compound, space group, case, method, surface energy [J m⁻²]
FeC6H2O4N2·2H2O, P-1, "(110) surface, outermost layer O, subsurface 2 H", r2SCAN+rVV10, 0.34
magnesium gallium sulfide, C2/c, "(010) surface, outermost layer MgGa2S4, subsurface 2 S", r²SCAN, 0.55
Ni2Ge3O8, C2/m, "(110) surface, outermost layer O, subsurface O and Ni", r2SCAN+U, 1.39
BiAlS2, C2/c, "(111) surface, outermost layer 2 S, subsurface Bi", r²SCAN, 0.34
MoSi2-type Ti2Zn, -, "(103) surface, outermost layer Ti2Zn, subsurface Ti2Zn", r²SCAN, 2.03
Sr7Ru4O19, C2/m, "(010) surface, outermost layer half a plane of O, subsurface Sr7Ru4O7, 12 O and Sr7Ru4O7", r²SCAN, 0.80
MgHfO3, R3c, "(11-20) surface, ending in O over 2 O", r²SCAN, 1.82
strontium trisulfide, Aea2, "(010) surface, outermost layer S, subsurface SrS", r2SCAN+rVV10, 0.44
DyPdGa2, Cmcm, "(001) surface, outermost layer Ga, subsurface DyPd", r²SCAN, 1.48
Pr5Sn3, P63/mcm, "(10-11) surface, outermost layer Sn, subsurface half a plane of Pr and Pr", r²SCAN, 1.00
Al2WO6, P42/mnm, "(101) surface, outermost layer O, subsurface Al, O, O and W", r²SCAN, 1.19
Mg5NiO6, C2/m, "(10-1) surface, outermost layer Mg5NiO6, subsurface Mg5NiO6", r2SCAN+U, 1.10
Sr2SnGe, P21/m, "(100) surface, ending in Sn over Sr", r²SCAN, 0.77
LaGaOSe2, Pca21, "(100) surface, outermost layer half a plane of O, subsurface Ga", r²SCAN, 0.65
Ca4BiPO, I4mm, "(100) surface, ending in Ca4BiPO over Ca4BiPO", r²SCAN, 0.86
Sc2Pd2In, P4/mbm, "(201) surface, outermost layer Pd, subsurface Sc", r²SCAN, 1.25
CrNbS5, P21/m, "(100) surface, ending in S over S and S", r2SCAN+rVV10, 0.22
wolframite-type magnesium wolframate, -, "(011) surface, outermost layer O, subsurface Mg", r²SCAN, 1.01
NpAu2Si2, I4/mmm, "(101) surface, outermost layer half a plane of Np, subsurface Au", r²SCAN, 1.24
CuGaTeS, Cc, "(010) surface, outermost layer Ga, subsurface TeS", r²SCAN, 0.39
HfMoSi, Pnma, "(100) surface, outermost layer Si, subsurface Mo", r²SCAN, 2.86
Ca2InRhO6, P21/c, "(010) surface, outermost layer O, subsurface O", r²SCAN, 1.38
dicesium chromium tetrachloride, I4/mmm, "(001) surface, outermost layer CsCl, subsurface CrCl2", r2SCAN+rVV10, 0.14
VP2O7, P21, "(10-1) surface, outermost layer O (out of 3 O), subsurface O, P2O, 2 O (out of 3 O) and O", r2SCAN+U, 0.93